## InGaZnO$_{4}$ (amorphous, quench rate = 3 K/ps), O atom (neighbours Ga at 1.87 Å (which has 5 O), Zn at 2.05 Å (4 O), In at 2.14 Å (6 O), Zn at 2.17 Å (5 O); 3.65 Å from the defect) at interstitial H (charge -1; as H on metal; nearest metals In at 1.9 Å, Zn at 1.9 Å, Zn at 2.5 Å, In at 3.2 Å and In at 3.3 Å)
r²SCAN results
remark: not checked against measurements; a learned potential made the glass; usually not the lowest form at this charge; includes a lasting rearrangement of the glass; without the cell's charged background, about 0.2 eV higher per unit of positive charge; with the core hole its sign may differ
initial-state ΔBE(O 1s) vs. the O mean in the defect-free film: -0.88 eV
initial-state O 1s core-level shift (CLS) from the same atom's binding energy in the pristine structure: -0.46 eV